Simulation summary

| Compound | System | Theory | Remark | Result |
|---|---|---|---|---|
| Y_Zr–V_O pair at the 180° domain wall lying in the (010) plane of the polar o-phase (Pca2₁) of ZrO2 | with the tetragonal pattern reversed and the polar layers in register, which is locally Pbca, charge +1, defect at (0, 0, 0) and (0.25, -0.25, 0.25) of the non-polar parent's cell, 3-fold O site, one defect per 54 Å² of wall | r²SCAN on r²SCAN+rVV10 geometries | not checked against measurements; the defect's form is only metastable; uncorrected for its images' field, which can attract the wall | defect–domain-wall binding energy (positive = attractive) 0.024 eV; absolute energy difference between the two domains 0.000 eV |
| Ta in place of Hf paired with N in place of O at the 180° domain wall on (010) in polar orthorhombic (Pca21) Hf0.5Zr0.5O2 | with the tetragonal pattern kept and the polar layers in register, cations ordered in planes that alternate along c, charge 0, defect at (0, 0, 0) and (0.25, -0.25, 0.25) of the non-polar parent's cell, 3-fold O site, one defect per 53 Å² of wall | r²SCAN on r²SCAN+rVV10 geometries | not checked against measurements; the wall slides freely from some places | defect–domain-wall binding energy (positive = attractive) 0.130 eV |
| substitutional Ta_Zr defect at the (010) 180° domain wall of Pca2_1 ZrO2 | with the tetragonal pattern reversed and the polar layers in register, which is locally Pbca, charge +1, defect at (0, 0, 0) of the non-polar parent's cell, one defect per 54 Å² of wall | LDA on r²SCAN+rVV10 geometries | not checked against measurements; uncorrected for its images' field, which can attract the wall | defect–domain-wall binding energy (positive = attractive) -0.005 eV; absolute energy difference between the two domains 0.001 eV |
| substitutional Ta_Hf defect at the (010) 180° domain wall of Pca2_1 Hf0.5Zr0.5O2 | with the tetragonal pattern reversed and the polar layers in register, which is locally Pbca, cations ordered in planes that alternate along c, charge +1, defect at (0, 0, 0) of the non-polar parent's cell, one defect per 53 Å² of wall | LDA on r²SCAN+rVV10 geometries | not checked against measurements; uncorrected for its images' field, which can attract the wall | defect–domain-wall binding energy (positive = attractive) -0.004 eV; absolute energy difference between the two domains 0.001 eV |
| substitutional Y_Hf defect at the (010) 180° domain wall of Pca2_1 Hf0.5Zr0.5O2 | with the tetragonal pattern reversed and the polar layers in register, which is locally Pbca, cations ordered in planes that alternate along c, charge -1, defect at (0, 0, 0) of the non-polar parent's cell, one defect per 53 Å² of wall | PBEsol on r²SCAN+rVV10 geometries | not checked against measurements; uncorrected for its images' field, which can attract the wall | defect–domain-wall binding energy (positive = attractive) 0.040 eV; absolute energy difference between the two domains 0.001 eV |
| Gd in place of Hf paired with a vacancy of O at the 180° domain wall on (010) in polar orthorhombic (Pca21) HfO2 | with the tetragonal pattern reversed and the polar layers in register, which is locally Pbca, charge +1, defect at (0, 0, 0) and (0.25, -0.25, -0.25) of the non-polar parent's cell, 3-fold O site, one defect per 53 Å² of wall | HSE06 on r²SCAN+rVV10 geometries | not checked against measurements; the defect partly reverses its neighbours; the defect changes its form as the wall passes; a layer can be half reversed, so the wall's places are only nominal; the defect's form is only metastable; uncorrected for its images' field, which can attract the wall | defect–domain-wall binding energy (positive = attractive) -0.062 eV |
| Y in place of Hf paired with a vacancy of O at the 180° domain wall on (100) in polar orthorhombic (Pca21) HfO2 | with the tetragonal pattern kept and the polar layers in register, charge +1, defect at (0.5, 0, 0.5) and (0.25, -0.25, 0.75) of the non-polar parent's cell, 3-fold O site, one defect per 51 Å² of wall | LDA on r²SCAN+rVV10 geometries | not checked against measurements; the wall slides freely from some places; the fixed cell favours places midway through a step; uncorrected for its images' field, which can attract the wall | defect–domain-wall binding energy (positive = attractive) 0.563 eV |
| a vacancy of Zn at the 180° domain wall on (21-30) in wurtzite ZnO | an IDB* with a kink every 2½ cells, whose step moves those kinks, charge -2, one defect per 89 Å² of wall | LDA on r²SCAN+rVV10 geometries | not checked against measurements; uncorrected for its images' field, which can attract the wall | defect–domain-wall binding energy (positive = attractive) 0.365 eV; absolute energy difference between the two domains 0.000 eV |
| Al_Hf–V_O pair at the 180° domain wall lying in the (010) plane of the polar o-phase (Pca2₁) of Hf0.5Zr0.5O2 | with the tetragonal pattern kept and the polar layers in register, cations ordered in planes that alternate along c, charge +1, defect at (0, 0, 0) and (-0.25, -0.25, 0.25) of the non-polar parent's cell, 3-fold O site, one defect per 53 Å² of wall | HSE06 on r²SCAN+rVV10 geometries | not checked against measurements; the wall slides freely from some places; uncorrected for its images' field, which can attract the wall | defect–domain-wall binding energy (positive = attractive) 1.110 eV |
| Si-on-Hf substitutional defect at a head-to-tail 90° domain wall parallel to (011) in polar o-phase (Pca21) HfO2 | a twin that exchanges b and c, by the operation (a,c,b), charge 0, defect at (0.5, 0.5, 0) of the non-polar parent's cell, one defect per 74 Å² of wall | LDA on r²SCAN+rVV10 geometries | not checked against measurements; the wall slides freely from some places | defect–domain-wall binding energy (positive = attractive) 0.709 eV |
| wurtzite GaN with a nitrogen vacancy at a 180° domain wall on the (21-30) plane | an IDB* with a kink every 2½ cells, whose step moves those kinks, charge +3, one defect per 87 Å² of wall | PBEsol on r²SCAN+rVV10 geometries | not checked against measurements; one structure has almost no gap; uncorrected for its images' field, which can attract the wall | defect–domain-wall binding energy (positive = attractive) 0.431 eV; absolute energy difference between the two domains 0.000 eV |
| B in place of Al at the 180° domain wall on (10-10) in wurtzite AlN | the zigzag inversion boundary IDB*, at +4% biaxial strain across the polar axis, charge 0, one defect per 94 Å² of wall | r²SCAN+rVV10 | not checked against measurements | defect–domain-wall binding energy (positive = attractive) 0.058 eV; absolute energy difference between the two domains 0.000 eV |
| substitutional Ce_Hf defect at the (010) 180° domain wall of Pca2_1 HfO2 | with the tetragonal pattern reversed and the polar layers in register, which is locally Pbca, charge 0, defect at (0, 0, 0) of the non-polar parent's cell, one defect per 53 Å² of wall | r²SCAN on r²SCAN+rVV10 geometries | not checked against measurements | defect–domain-wall binding energy (positive = attractive) 0.018 eV; absolute energy difference between the two domains 0.000 eV |
| substitutional La_Hf defect at the (010) 180° domain wall of Pca2_1 HfO2 | with the tetragonal pattern reversed and the polar layers in register, which is locally Pbca, charge -1, defect at (0, 0, 0) of the non-polar parent's cell, one defect per 53 Å² of wall | HSE06 on r²SCAN+rVV10 geometries | not checked against measurements; uncorrected for its images' field, which can attract the wall | defect–domain-wall binding energy (positive = attractive) 0.079 eV; absolute energy difference between the two domains 0.001 eV |
| O-site vacancy defect within a 180° ferroelectric domain wall lying in the (100) plane of tetragonal PbTiO3 | with a and b clamped to SrTiO3, charge +2, defect at (0.5, 0.5, 0) of the non-polar parent's cell, one defect per 145 Å² of wall | r²SCAN+rVV10 | not checked against measurements; uncorrected for its images' field, which can attract the wall | defect–domain-wall binding energy (positive = attractive) 0.326 eV; absolute energy difference between the two domains 0.001 eV |
| substitutional Sr_Hf defect at the (010) 180° domain wall of Pca2_1 HfO2 | with the tetragonal pattern kept and the polar layers in register, charge -2, defect at (0, 0, 0) of the non-polar parent's cell, one defect per 53 Å² of wall | LDA on r²SCAN+rVV10 geometries | not checked against measurements; the wall slides freely from some places; uncorrected for its images' field, which can attract the wall | defect–domain-wall binding energy (positive = attractive) 0.262 eV |
| Ca_Pb defect at a head-to-tail 90° (101) domain wall in tetragonal PbTiO3 | charge 0, defect at (0, 0, 0) of the non-polar parent's cell, one defect per 89 Å² of wall | r²SCAN+rVV10 | not checked against measurements | defect–domain-wall binding energy (positive = attractive) 0.002 eV; absolute energy difference between the two domains 0.000 eV |
| S_N substitutional defect at the 180° DW on (10-10) in wz-AlN | the zigzag inversion boundary IDB*, charge +1, one defect per 93 Å² of wall | PBEsol on r²SCAN+rVV10 geometries | not checked against measurements; a deeper place may be missing; uncorrected for its images' field, which can attract the wall | defect–domain-wall binding energy (positive = attractive) 0.071 eV |
| Al in place of Hf at the head-to-tail 90° domain wall on (011) in polar orthorhombic (Pca21) HfO2 | a twin that exchanges b and c, by the operation (a,c,b), charge -1, defect at (0.5, 0.5, 0) of the non-polar parent's cell, one defect per 74 Å² of wall | r²SCAN+rVV10 | not checked against measurements; the two domains differ here, though by symmetry they shouldn't; the periodic cell distorts the wall's potential step; the wall slides freely from some places; the wall is held partway through a step, so it depends on the defects' spacing; uncorrected for its images' field, which can attract the wall | defect–domain-wall binding energy (positive = attractive) 0.250 eV |
| substitutional Ba_Hf defect at the (010) 180° domain wall of Pca2_1 Hf0.5Zr0.5O2 | with the tetragonal pattern reversed and the polar layers in register, which is locally Pbca, cations ordered in planes that alternate along c, charge -2, defect at (0, 0, 0) of the non-polar parent's cell, one defect per 53 Å² of wall | HSE06 on r²SCAN+rVV10 geometries | not checked against measurements; uncorrected for its images' field, which can attract the wall | defect–domain-wall binding energy (positive = attractive) 0.181 eV; absolute energy difference between the two domains 0.000 eV |
| La_Hf–V_O pair at the 180° domain wall lying in the (100) plane of the polar o-phase (Pca2₁) of Hf0.5Zr0.5O2 | with the tetragonal pattern reversed and the polar layers in register, cations ordered in planes that alternate along c, charge +1, defect at (0, 0, 0) and (0.25, -0.25, 0.25) of the non-polar parent's cell, 3-fold O site, one defect per 51 Å² of wall | PBEsol on r²SCAN+rVV10 geometries | not checked against measurements; the defect changes its form as the wall passes; a layer can be half reversed, so the wall's places are only nominal; the defect's form is only metastable; the wall slides freely from some places; uncorrected for its images' field, which can attract the wall | defect–domain-wall binding energy (positive = attractive) 1.344 eV |
| Mg substituting for Ga paired with O substituting for N at the 180° domain wall on (21-30) in wurtzite GaN | an IDB* with a kink every 2½ cells, whose step moves those kinks, charge 0, defect at (0.333, 0.667, 0) and (-0.333, 0.333, 0) of the non-polar parent's cell, one defect per 87 Å² of wall | LDA on r²SCAN+rVV10 geometries | not checked against measurements | defect–domain-wall binding energy (positive = attractive) 0.258 eV; absolute energy difference between the two domains 0.000 eV |
| a vacancy of O at the 180° domain wall on (010) in polar orthorhombic (Pca21) HfO2 | with the tetragonal pattern reversed and the polar layers in register, which is locally Pbca, charge 0, defect at (0.25, 0.25, 0.25) of the non-polar parent's cell, 4-fold O site, one defect per 53 Å² of wall | PBEsol on r²SCAN+rVV10 geometries | not checked against measurements | defect–domain-wall binding energy (positive = attractive) 0.012 eV; absolute energy difference between the two domains 0.000 eV |
| a vacancy of N at the 180° domain wall on (11-20) in wurtzite AlN | the armchair inversion boundary, charge +1, one defect per 107 Å² of wall | r²SCAN+rVV10 | not checked against measurements; uncorrected for its images' field, which can attract the wall | defect–domain-wall binding energy (positive = attractive) 0.225 eV; absolute energy difference between the two domains 0.000 eV |
| O in place of N at the 180° domain wall on (10-10) in wurtzite AlN | the zigzag inversion boundary IDB*, charge +1, one defect per 185 Å² of wall | r²SCAN on r²SCAN+rVV10 geometries | not checked against measurements; uncorrected for its images' field, which can attract the wall | defect–domain-wall binding energy (positive = attractive) 0.135 eV; absolute energy difference between the two domains 0.000 eV |
| O vacancy at the 180° domain boundary on the (010) plane in polar Pca2₁ Hf0.5Zr0.5O2 | with the tetragonal pattern kept and the polar layers in register, cations ordered in planes that alternate along c, at +1% biaxial strain across the polar axis, charge 0, defect at (0.25, 0.75, 0.25) of the non-polar parent's cell, 3-fold O site, one defect per 53 Å² of wall | r²SCAN on r²SCAN+rVV10 geometries | not checked against measurements | defect–domain-wall binding energy (positive = attractive) 0.068 eV; absolute energy difference between the two domains 0.020 eV |
| P_N substitutional defect at the 180° DW on (10-10) in wz-GaN | the zigzag inversion boundary IDB*, charge 0, one defect per 99 Å² of wall | LDA on r²SCAN+rVV10 geometries | not checked against measurements | defect–domain-wall binding energy (positive = attractive) 0.016 eV; absolute energy difference between the two domains 0.000 eV |
| substitutional W_Hf defect at the (010) 180° domain wall of Pca2_1 Hf0.5Zr0.5O2 | with the tetragonal pattern reversed and the polar layers in register, which is locally Pbca, cations ordered in planes that alternate along c, charge +2, defect at (0, 0, 0) of the non-polar parent's cell, one defect per 53 Å² of wall | PBEsol on r²SCAN+rVV10 geometries | not checked against measurements; uncorrected for its images' field, which can attract the wall | defect–domain-wall binding energy (positive = attractive) -0.010 eV; absolute energy difference between the two domains 0.000 eV |
| Al_Ti defect at a head-to-tail 90° (101) domain wall in tetragonal PbTiO3 | charge -1, defect at (0.5, 0.5, 0.5) of the non-polar parent's cell, one defect per 89 Å² of wall | HSE06 on r²SCAN+rVV10 geometries | not checked against measurements; the periodic cell distorts the wall's potential step; uncorrected for its images' field, which can attract the wall | defect–domain-wall binding energy (positive = attractive) 0.128 eV; absolute energy difference between the two domains 0.005 eV |
| Yb_Al substitutional defect at the 180° DW on (11-20) in wz-AlN | the armchair inversion boundary, charge 0, one defect per 107 Å² of wall | LDA on r²SCAN+rVV10 geometries | not checked against measurements | defect–domain-wall binding energy (positive = attractive) 0.023 eV; absolute energy difference between the two domains 0.000 eV |
| substitutional Ge_Zr defect at the (010) 180° domain wall of Pca2_1 ZrO2 | with the tetragonal pattern kept and the polar layers in register, charge 0, defect at (0, 0, 0) of the non-polar parent's cell, one defect per 54 Å² of wall | LDA on r²SCAN+rVV10 geometries | not checked against measurements; the wall slides freely from some places | defect–domain-wall binding energy (positive = attractive) 0.639 eV |
| substitutional N_O defect at the (010) 180° domain wall of Pca2_1 Hf0.5Zr0.5O2 | with the tetragonal pattern reversed and the polar layers in register, which is locally Pbca, cations ordered in planes that alternate along c, charge -1, defect at (0.25, 0.75, 0.25) of the non-polar parent's cell, 3-fold O site, one defect per 53 Å² of wall | r²SCAN+rVV10 | not checked against measurements; uncorrected for its images' field, which can attract the wall | defect–domain-wall binding energy (positive = attractive) 0.046 eV; absolute energy difference between the two domains 0.000 eV |